- Ba6Ga5N (#167), Sn replacing Ga (4-fold site), site fraction 1/10: PBEsol (remark: doubtful: the average over energy may be far from the value at the Fermi level itself, and can even change the other way) DOS near EF (about ±0.4 eV) 0.467 states/eV per atom
- Hf2NiZr (#62): PBEsol DOS near EF (about ±0.4 eV) 1.044 states/eV per atom
- LaRh2B2N (I4/mmm), S substituting for N, 1 in 5: PBEsol DOS near EF (about ±0.4 eV) 0.190 states/eV per atom
- HfN8Nb5Ta2 (#1), neutral N vacancy (site 1 of 8), 32 atoms/cell: GAM DOS near EF (about ±0.4 eV) 0.286 states/eV per atom
- Ti6CuAl5 (Cmmm), Hf substituting for Ti (next to 6 Al, 2 Cu and 4 Ti), 1 in 18: HSE06 DOS near EF (about ±0.4 eV) 0.628 states/eV per atom
- ordered CoGa0.25Al0.75 (#47), neutral Co vacancy (next to 4 Al and 4 Ga), 32 atoms/cell: HISS DOS near EF (about ±0.4 eV) 0.163 states/eV per atom
- CaIrSn (P31m), neutral Sn vacancy, 27-atom cell: PBEsol DOS near EF (about ±0.4 eV) 0.472 states/eV per atom
- N4Y3Zr2 (#164), neutral Y vacancy (6-fold site), 36 atoms/cell: HSE12s DOS near EF (about ±0.4 eV) 0.391 states/eV per atom
- La2BiO2 (I4/mmm), Li substituting for Bi, 1 in 5: HSE06 DOS near EF (about ±0.4 eV) 0.155 states/eV per atom
- Mg15Sc (P-6m2): r2SCAN DOS near EF (about ±0.4 eV) 0.457 states/eV per atom
- AlB2-type ZrB2 (P6/mmm), Fe substituting for Zr, 1 in 8: HSE06 DOS near EF (about ±0.4 eV) 0.103 states/eV per atom, spin polarization near EF -4.48 %, total magnetic moment per cell 4.256 μ_B, maximum spin magnetic moment on a single atom 3.616 μ_B
- AuPt5 (#123), Ni replacing Pt (site 3 of 3), 10% Ni substitution: HSE06 (remark: doubtful: the cells may be in different spin or electronic states, so their differences needn't come from the stated change) DOS near EF (about ±0.4 eV) 0.610 states/eV per atom, spin polarization near EF -22.17 %, total magnetic moment per cell 4.582 μ_B
- Hf3N6NbSc2 (#12): HISS DOS near EF (about ±0.4 eV) 0.196 states/eV per atom
- Ag2AuSn (#123), neutral Au vacancy, 32 atoms/cell: r2SCAN DOS near EF (about ±0.4 eV) 0.313 states/eV per atom
- La2AuSb4 (P-4m2), Sn substituting for Sb (site 2 of 3), 12.5% Sn: HSE06 (remark: doubtful) DOS near EF (about ±0.4 eV) 0.344 states/eV per atom
- Ag2La3Pt7 (#12), Cd replacing Ag, site fraction 1/6: SG4 (remark: doubtful: the average over energy may be far from the value at the Fermi level itself, and can even change the other way) DOS near EF (about ±0.4 eV) 0.562 states/eV per atom
- CuRh3Sc4 (#123), neutral N interstitial defect, 32 atoms/cell: PBEsol DOS near EF (about ±0.4 eV) 0.459 states/eV per atom
- GaHf5Sb3 (#193): OFR2 DOS near EF (about ±0.4 eV) 0.406 states/eV per atom
- Ni3Sc2Zn (#194): MGGAC DOS near EF (about ±0.4 eV) 0.603 states/eV per atom
- shandite-type Pb2Pd3Se2, neutral Se vacancy, 28 atoms/cell: HSE06 DOS near EF (about ±0.4 eV) 0.263 states/eV per atom
- A15 Nb3Pt, W replacing Nb, site fraction 1/24: r2SCAN DOS near EF (about ±0.4 eV) 1.038 states/eV per atom
- GeHf3Ni2Si3 (#8): PBEsol DOS near EF (about ±0.4 eV) 0.359 states/eV per atom, E_mix (ref. Hf3Ni2Si4 and Hf3Ni2Ge4, both C2/m) -3.990 meV atom⁻¹
- FeIn7Pt4 (#71), near pair: TM DOS near EF (about ±0.4 eV) 0.490 states/eV per atom, spin polarization near EF -27.98 %, total magnetic moment per cell 6.264 μ_B, maximum spin magnetic moment on a single atom 3.137 μ_B
- Hf2TiPd2Ni2Sb4 (P1), Ag substituting for Ni (site 1 of 2), 1 in 6: HISS DOS near EF (about ±0.4 eV) 0.230 states/eV per atom